The etch step (*N)2(*NH)SiF + HF(g) + HF(g) → (*N)2SiF2···*NH2 + HF(g) (HF adding across the Si-N back bond (to *NH), with a second HF as the proton's relay) on β-Si3N4(0001) with 6.0 F and 6.0 NH per nm² (1.50 nm² cell) was studied in transition-state theory on rev-vdW-DF2//r2SCAN+rVV10 (remark: r2SCAN+rVV10 missed its lab check on barriers; a lower path may exist), where its log base 10 of the per-second reaction rate constant of the adsorbed species at 25 °C equals -4.8, its log base 10 of the per-second reaction rate constant of the adsorbed species at 250 °C equals 1.6 and its log base 10 of the per-second reaction rate constant of the adsorbed species at 600 °C equals 4.8.
The etch step (*Si)GeCl3 + *Si-Cl → *Si-*Si + GeCl4(g), where the two that stay were already bonded before the step (GeCl4 leaving, with a neighbour's Cl; once the site has reacted with 2 Cl2; Ge in place of the reacting Si atom) on (2×1)-reconstructed Si(100) carrying one Cl on every dimer atom (periodic surface cell, 1.18 nm² in area) was studied in transition-state theory on rev-vdW-DF2//r2SCAN+rVV10 (remark: r2SCAN+rVV10 missed its lab check on barriers; includes the strain of a crowded layer), where its decadic logarithm of the reaction rate constant in s⁻¹ for an intermediate passing over the barrier at 25 °C equals 10.2, its decadic logarithm of the reaction rate constant in s⁻¹ for an intermediate passing over the barrier at 250 °C equals 11.3 and its decadic logarithm of the reaction rate constant in s⁻¹ for an intermediate passing over the barrier at 600 °C equals 11.9.
The reaction O-H* + Ni(acac)2 → O-Ni(acac)* + Hacac (first ligand exchange) on α-cristobalite SiO2(101) with 4.9 single silanols per nm² (1.63 nm² cell) was studied in transition-state theory on HSE06-D3(BJ)//r2SCAN+rVV10 (remark: r2SCAN+rVV10 missed its lab check on barriers; a spin crossing wasn't calculated; its electronic state is in doubt; the products lie above the transition state), where its log10[k(100 °C)/s⁻¹], starting from the adsorbed state equals 1.6, its log10[k(200 °C)/s⁻¹], starting from the adsorbed state equals 4.0, its log10[k(300 °C)/s⁻¹], starting from the adsorbed state equals 5.6 and its log10[k(400 °C)/s⁻¹], starting from the adsorbed state equals 6.6.
Within transition-state theory on HSE06-D3(BJ)//r2SCAN+rVV10 with a CCSD(T) cluster correction, the reaction SiH2Cl2(g) → SiHCl2* + H* (dissociative adsorption; SiHCl2 goes to the Ge atom and H to the Si atom) at two bonded surface atoms (bare Si and bare Ge) on otherwise H-terminated Si(110) (slab model with a 1.25 nm² lateral cell) (remark: r2SCAN+rVV10 missed its lab check on barriers) is found to have a log10[k(800 °C)/s⁻¹], starting from the adsorbed state of 9.2 and a log10[k(1000 °C)/s⁻¹], starting from the adsorbed state of 9.6.
The reaction RuCp2 → Ru(C5H5)* + C5H5* (dissociative adsorption) on bare Rh(111) (0.99 nm² cell) was studied in transition-state theory on r2SCAN+rVV10 (remark: this method missed its lab check on barriers; a barrierless path may exist; a higher saddle may lie on the way; a lower path may exist; crowded by its periodic images; r2SCAN+rVV10's magnetism here may be an artefact; the saddle covers only a later part of the step; the saddle may be that of another motion), where its log k (base 10, s⁻¹) relative to the beginning of the reaction pathway, T = 100 °C equals 11.7, its log k (base 10, s⁻¹) relative to the beginning of the reaction pathway, T = 200 °C equals 11.9, its log k (base 10, s⁻¹) relative to the beginning of the reaction pathway, T = 300 °C equals 12.1 and its log k (base 10, s⁻¹) relative to the beginning of the reaction pathway, T = 400 °C equals 12.2.